Q: What does r2SCAN give for LuMn4GeP (Pmn21)?
A: The formation energy is -0.6 eV per atom.

Task: estimate the r2SCAN result for Rb2NbF6 (P-3m1).
Answer: net magnetic moment 0.0 μB per atom